Calculated properties

Task: estimate the transition-state theory on CCSD(T)//PBE0-D3(BJ) result for the gas-phase reaction SiMe3(NHSiMe3) + HF → SiMe2F(NHSiMe3) + CH4 (remark: not checked against measurements; the barrier from the reactants' complex may be much higher).
Answer: log10 of the rate per molecule in s⁻¹ under 100 Pa of the co-reactant (200 °C) -12.9, log10 of the rate per molecule in s⁻¹ under 100 Pa of the co-reactant (300 °C) -10.3 and log10 of the rate per molecule in s⁻¹ under 100 Pa of the co-reactant (400 °C) -8.4

Q: What does r2SCAN give for epsilon-Cu3Sn (space group Pmmn) (with the a axis shorter than b) (remark: not checked against measurements)?
A: The squared Drude plasma energy (along a) is 59.5 eV², the squared Drude plasma energy (along b) is 56.5 eV² and the squared Drude plasma energy (along c) is 53.4 eV².

Task: estimate the r2SCAN result for the coherent twin interface on the (111) plane in Si (space group Fd-3m) (at a hole carrier density nh of 10×10^20 cm^-3).
Answer: expansion normal to the fault 0.023 Å

Task: estimate the transition-state theory on rev-vdW-DF2//r2SCAN+rVV10 result for the reaction Ru(tmm)(CO)3 → C7H5O3Ru* + H* (by C-H scission; Ru(tmm)(CO)3 = tricarbonyl(trimethylenemethane)ruthenium) at a full inhibitor layer of ethanol (bound by EtOH → C2H5O* + ½ H2; 6.7 per nm²), less one molecule per cell, on pristine W(110) (surface cell area 1.48 nm², p = 10 Pa) (remark: not checked against measurements; other bonds change too; the inhibitors move aside, over an unknown barrier; the reference layer relaxed to a lower form; with estimated vibrations).
Answer: Arrhenius activation energy of the reaction from the adsorbed state (250 °C) 0.57 eV, log10 of the rate constant of the reaction from the adsorbed state in s⁻¹ (250 °C) 4.8, log10 of the reverse rate constant in s⁻¹ (250 °C) 9.9 and log10 of the reaction probability per collision (250 °C) -11.6